Simulation summary

Crystal & Case & Method & Remark & Nd solution energy with hexagonal Nd₂O₃ as source and monoclinic ZrO₂ as sink [eV per Nd] \\
\hline
Pca2_1 ZrO₂ (001) slab in vacuum (6 cation layers) & polar along c, 1×2 in-plane supercell, 2 ion pairs adsorbed (OH⁻ on the positive side, H⁺ on the negative side), 2 substitutional neodymium on zirconium sites and 1 oxygen vacancy per 53 Å² supercell, dopants in the cation plane nearest the negative polar surface & one-shot HSE06 on r2SCAN+rVV10 orbitals and geometries & not checked against measurements & -0.553 \\